Calculated properties

compound, symmetry, system, method, remark, net p spin on the atom (in its PAW sphere) [electrons]
monoclinic HfO2, P21/c, "Lu on Hf's site next to Si on Hf's site, charge 0, spin 1/2, about C1 symmetry, nucleus: O with 3 Hf at 2.11 to 2.16 Å and 1 O at 2.12 Å, with the most spin", HSE06, "a lower, rearranged state exists", 0.418